Computed values

formula; system; theory; remark; relative energy of La at this site vs. the film center (negative if more stable here) [eV per La]
a free-standing (-111) film of 6 cation layers cut from monoclinic (P21/c) ZrO2; with 2 H2O taken up on each face, doped with 2 La for Zr and 1 O vacancy per 44 Å² cell, dopants in the second cation layer; r2SCAN on r2SCAN+rVV10 geometries; the same calculation in r2SCAN+rVV10 missed its lab check; -0.195